Computed values

BaMn(SO4)2 [C2/m] | r²SCAN+U | average spin moment ms per Mn site including the moments it induces 5 μB
Ba3Cr2SbO9 [Ama2] | r²SCAN+U | average spin moment ms per Cr site including the moments it induces 2.5 μB
Li6CrI8 [I4/mmm] | r²SCAN+U+rVV10 | average spin moment ms per Cr site including the moments it induces 4 μB
BaCo2Sn2O7 [C2/m] | r²SCAN | average spin moment ms per Co site including the moments it induces 2.91 μB
MoIBr3 [C2/m] | r²SCAN | average spin moment ms per Mo site including the moments it induces 1.99 μB
AgRuVO6 [C2/c] | r²SCAN | average spin moment ms per Ag site including the moments it induces 0.45 μB | average spin moment ms per Ru site including the moments it induces 2.29 μB
SrMnGe [P4/nmm] | r²SCAN | average spin moment ms per Mn site including the moments it induces 4.54 μB
In3CrF6 [P4/mnc] | r²SCAN+U | average spin moment ms per Cr site including the moments it induces 3 μB
LiNd2IrO6 [P21/c] | r²SCAN | average spin moment ms per Ir site including the moments it induces 2 μB
Ac2OsO6 [P2_1/c] | r²SCAN | average spin moment ms per Os site including the moments it induces 2 μB
Cd2RhF8 [C2/m] | r²SCAN | average spin moment ms per Rh site including the moments it induces 1 μB
CrI2Cl [C2/m] | r²SCAN+U+rVV10 | average spin moment ms per Cr site including the moments it induces 3 μB
Bi2CoMnO6 [C2/c] | r²SCAN+U | average spin moment ms per Co site including the moments it induces 3 μB | average spin moment ms per Mn site including the moments it induces 3 μB
Ca2CrVO6 [P2_1/c] | r²SCAN | average spin moment ms per Cr site including the moments it induces 2.89 μB
Mn3Fe2Ge3O12 [Ia-3d] | r²SCAN+U | average spin moment ms per Mn site including the moments it induces 5 μB | average spin moment ms per Fe site including the moments it induces 5 μB
KNa2MnBr6 [P1] | r²SCAN+U+rVV10 | average spin moment ms per Mn site including the moments it induces 4 μB
Fr3Ni2F7 [I4/mmm] | r²SCAN+U | average spin moment ms per Ni site including the moments it induces 2 μB
Nb2Cr3Mn [R-3m] | r²SCAN | average spin moment ms per Cr site including the moments it induces 0.73 μB | average spin moment ms per Mn site including the moments it induces 2.19 μB
IrV2S4 [C2/m] | r²SCAN | average spin moment ms per V site including the moments it induces 2.09 μB
Ta3VRu4 [Pmmm] | r²SCAN (remark: With all its spins parallel, the crystal lies 11 meV per spin above this order in r2SCAN, which is far less than in the model. So its spins don't follow the model, and none of these values can be relied on) | average spin moment ms per V site including the moments it induces 2.64 μB
Ti3Sb [Pm-3n] | r²SCAN | average spin moment ms per Ti site including the moments it induces 0.86 μB
Li2MnBr6 [P-31m] | r²SCAN+U+rVV10 | average spin moment ms per Mn site including the moments it induces 3 μB
Cr5MnSi2 [P-4m2] | r²SCAN | average spin moment ms per Mn site including the moments it induces 1.83 μB
RaFe2I8 [P-1] | r²SCAN+U+rVV10 | average spin moment ms per Fe site including the moments it induces 5 μB